DFT results

At the r2SCAN+rVV10 level, Al2 Bi1 Na3 Sn2 (space group No. 63) shows a ρ of 4.48 g/cm^3, a ΔE vs. competing phases of 17 meV atom⁻¹, a cohesive energy of 2.79 eV atom⁻¹ and an electronic DOS g(E_F) of 0.072 per eV per atom.
At the DFT (r2SCAN) level, LaPtH5 (space group P21) shows a ρ of 7.64 g/cm^3, a ΔE vs. competing phases of 15 meV atom⁻¹ and a cohesive energy of 3.56 eV atom⁻¹.
At the r2SCAN+rVV10 level, Bi1 Rh1 Te2 (space group No. 11) shows a ρ of 8.02 g/cm^3, a ΔE vs. competing phases of 131 meV atom⁻¹, a cohesive energy of 3.62 eV atom⁻¹ and an electronic DOS g(E_F) of 0.19 per eV per atom.
According to DFT (r2SCAN), As1 Ge1 Mn2 Ni2 (space group No. 115) has a ρ of 7.13 g/cm^3, a ΔE vs. competing phases of 30 meV atom⁻¹, a cohesive energy of 4.09 eV atom⁻¹ and an electronic DOS g(E_F) of 0.38 per eV per atom.